Simulation summary

| crystal | space group | case | theory | remark | ⁸⁹Y HFC principal value (smallest in magnitude) [MHz] | ⁸⁹Y HFC principal value (middle in magnitude) [MHz] | largest-magnitude principal component of A(⁸⁹Y) [MHz] |
|---|---|---|---|---|---|---|---|
| cubic Y2O3 | Ia-3 | Hf on Y's site next to N on O's site, charge -1, spin 1/2, on the Y site with 6 O at a mean 2.28 Å, about C1 symmetry, nucleus: Y with 6 O at 2.24 to 2.36 Å, 3.8 Å from the atom with the most spin | HSE06 | hardly checked against measurements for such a metal; the orbital term is left out, and may be large; the isotropic part lacks core polarization | -24.4 | -25.6 | -34.5 |